Computed values

r²SCAN+rVV10 predicts that orthorhombic perovskite barium hafnium sulfide has a mass per unit volume of 5.62 g cm⁻³, an E_compound − E_competing phases of -28 meV atom⁻¹ and an atomisation energy per atom of 5.79 eV atom⁻¹.

r2SCAN gives Ag₂MgGeS₄ [Pc] a mass per unit volume of 4.09 g cm⁻³, an E_compound − E_competing phases of 0 meV atom⁻¹ and an atomisation energy per atom of 3.54 eV atom⁻¹.

r2SCAN predicts that Ca₃Ir₂Ge₂ [Pbcm] has a mass per unit volume of 7.16 g cm⁻³, an E_compound − E_competing phases of -40 meV atom⁻¹, an atomisation energy per atom of 4.80 eV atom⁻¹ and a density of states at the Fermi energy of 0.32 per eV per atom.

r2SCAN predicts that DyCoCd [Cmcm] has a mass per unit volume of 8.98 g cm⁻³, an E_compound − E_competing phases of 19 meV atom⁻¹ and a density of states at the Fermi energy of 0.37 per eV per atom.